First-principles data

Task: estimate the rev-vdW-DF2 result for orthorhombic O₂PbSn [#28] (+2% (001) biaxial strain, out-of-plane dimension fixed).
Answer: reciprocal of the direction-averaged inverse hole effective mass 1.279 m₀, strain energy 3.627 meV atom⁻¹ and average of the two in-plane principal stresses (tension taken as positive) 1.752 GPa

Q: What does LDA+U give for tetragonal Cs₂CuF₆Sb [#123]?
A: The reciprocal of the direction-averaged inverse hole effective mass is 1.553 m₀.

Task: estimate the DFT-r2SCAN result for ZnO [F-43m] (+3% biaxial strain in the (111) plane).
Answer: reciprocal of the direction-averaged inverse hole effective mass 0.572 m₀, strain energy 16.74 meV atom⁻¹ and average of the two in-plane principal stresses (tension taken as positive) 7.531 GPa
In the lab, unstrained ZnO (wurtzite, P63mc) shows a hole mass of 0.59 m_e.

Q: What does RPBE give for monoclinic GeO₄Si [#4] (remark: doubtful)?
A: The reciprocal of the direction-averaged inverse hole effective mass is 3.464 m₀.

Task: estimate the DFT-PBE result for orthorhombic HfO₆Pb₂Ti [#25] (remark: doubtful).
Answer: reciprocal of the direction-averaged inverse hole effective mass 0.489 m₀

Task: estimate the DFT-r2SCAN result for rhombohedral aluminum selenide [#146] (+0.75% equibiaxial strain in (0001)).
Answer: reciprocal of the direction-averaged inverse hole effective mass 1.318 m₀, strain energy 0.883 meV atom⁻¹ and average of the two in-plane principal stresses (tension taken as positive) 0.755 GPa

Task: estimate the DFT-PBEsol result for tetragonal HfO₆Pb₂Sn [#107] (pressurized to 2 GPa).
Answer: reciprocal of the direction-averaged inverse hole effective mass 0.638 m₀

Q: What does DFT-PBEsol give for monoclinic C₂O₆Sn [#5]?
A: The reciprocal of the direction-averaged inverse hole effective mass is 2.078 m₀.

Q: What does DFT-PBEsol give for orthorhombic HfLaNO₂ [#51] (pressurized to 6 GPa)?
A: The reciprocal of the direction-averaged inverse hole effective mass is 0.570 m₀.

Task: estimate the GLLB-SC result for monoclinic Cd₃Se₂Te₂Zn [#8] ([001] axis strained uniaxially by -1%).
Answer: reciprocal of the direction-averaged inverse hole effective mass 0.214 m₀

Task: estimate the DFT-PBEsol result for 2H-MoTe2 [P63/mmc] (at 0.5 GPa).
Answer: reciprocal of the direction-averaged inverse hole effective mass 1.482 m₀

Task: estimate the rev-vdW-DF2 result for orthorhombic Ge₂SSe [#31] (+1.6% equibiaxial strain in (010)).
Answer: reciprocal of the direction-averaged inverse hole effective mass 0.396 m₀, strain energy 2.996 meV atom⁻¹ and average of the two in-plane principal stresses (tension taken as positive) 1.399 GPa